Formula; Symmetry; Case; Method; Remark; Formation enthalpy [eV]
Ba-Ca-La compound BaCaLa; P4/nmm; V_La^× defect, 24-site supercell, all Δμ = 0 relative to the elemental phases; DFT-r2SCAN; -; 1.3
indium aluminum antimonide (In4Al3Sb7); Cm; V_Al^× defect (site 3 of 3), 42-site supercell, all Δμ = 0 relative to the elemental phases; r2SCAN+rVV10; doubtful: it includes the strain energy of another functional's geometry; 2.7
Ti-Nb-Ru-Al compound Ti2NbRu6Al3; P-3m1; Al_Ti^× defect, 36-site supercell, all Δμ = 0 relative to the elemental phases; DFT-PBEsol; -; 0.5
Y2RuCoSi2; P-4m2; neutral Si-on-Co antisite, 24-atom cell, from the pure elements; PET-OMat-S (machine-learned potential); -; 1.2
barium palladium tin antimonide (Ba2Pd4SnSb3); P-4m2; V_Sb^× defect (4-fold site), 30-site supercell, all Δμ = 0 relative to the elemental phases; DFT-HSE06; doubtful: it includes the strain energy of another functional's geometry; 2.0
BaNiSe2O8; R-3; neutral O vacancy (3-fold site), 36-atom cell, from the pure elements; DFT-r2SCAN; -; 1.1
Mo-Ru-Co compound Mo2Ru3Co3; Amm2; Mo_Co^× defect (site 2 of 2), 32-site supercell, all Δμ = 0 relative to the elemental phases; DFT-r2SCAN; -; 0.6
Sr-Mg compound SrMg5; P6/mmm; H_i^× defect, magnesium-rich, 72 atoms/cell; DFT (LDA); doubtful: it includes the strain energy of another functional's geometry; -0.4
6H-SZn; -; V_Zn^× defect (site 2 of 3), zinc-rich, 36 atoms/cell; DFT-PBEsol; doubtful; 4.1
Ir-Rh compound Ir7Rh; Fm-3m; V_Rh^× defect, rhodium-rich, 32 atoms/cell; mBEEF; doubtful: it includes the strain energy of another functional's geometry; 2.2
Pd5BiSe; P4/mmm; neutral Bi vacancy, 28-atom cell, from the pure elements; DFT-r2SCAN; -; 2.0
barium zirconium ruthenium oxide (Ba2ZrRuO6); Fm-3m; Zr_Ba^× defect, 30-site supercell, all Δμ = 0 relative to the elemental phases; SevenNet-l3i5 (machine-learned potential); -; 0.9
SrGaBi; Pnma; neutral Ga-on-Bi antisite, 24-atom cell, from the pure elements; r2SCAN+SOC; doubtful: it includes the strain energy of another functional's geometry; 1.2
Ag-Cu-Zn compound AgCuZn2; I-4m2; V_Zn^× defect (site 2 of 2), 36-site supercell, all Δμ = 0 relative to the elemental phases; r2SCAN+D4; -; 0.6
ordered Ga0.5Al0.5Te0.375Se0.625; P3m1; V_Te^× defect (site 1 of 3), 48-site supercell, all Δμ = 0 relative to the elemental phases; r2SCAN+D3(BJ)-ATM; -; 2.2
Ba-Ni compound Ba4Ni; Fdd2; V_Ba^× defect (13-fold site), nickel-rich, 30 atoms/cell; r2SCAN+rVV10; doubtful: it includes the strain energy of another functional's geometry; 1.5
CsLaSTe; R3m; neutral Cs vacancy, 28-atom cell, from the pure elements; DFT-PBEsol; -; 2.8
Mg4ScZn5; P4/mmm; neutral Zn-on-Sc antisite, 40-atom cell, from the pure elements; DFT-HSE06; doubtful: it includes the strain energy of another functional's geometry; 0.9
Fr2LiInCl6; Fm-3m; neutral Li interstitial, 30-atom cell, from the pure elements; PET-MAD-S 1.6 (machine-learned potential); -; 0.0
As3Ga7N2P2; P1; N_P^× defect (site 1 of 2), 28-site supercell, all Δμ = 0 relative to the elemental phases; DFT-HSE06; doubtful: it includes the strain energy of another functional's geometry; 0.9
Ag-Cu-Al compound Ag2CuAl9; P-3; Ag_i^× defect, 36-site supercell, all Δμ = 0 relative to the elemental phases; DFT (LDA); doubtful: it includes the strain energy of another functional's geometry; 0.1
V-Cu-Al compound VCu5Al2; Pmmm; Al_Cu^× defect (next to 8 Cu), 32-site supercell, all Δμ = 0 relative to the elemental phases; r2SCAN+rVV10; -; -0.2
ordered Mg0.625Zn0.375O; P3m1; V_O^× defect (site 1 of 8), 48-site supercell, all Δμ = 0 relative to the elemental phases; DFT-HSE06; doubtful: it includes the strain energy of another functional's geometry; 4.5
Sr-Nb-Sn compound SrNb6Sn6; P6/mmm; Sr_Sn^× defect (site 3 of 3), 26-site supercell, all Δμ = 0 relative to the elemental phases; SevenNet-0 (machine-learned potential); -; 1.4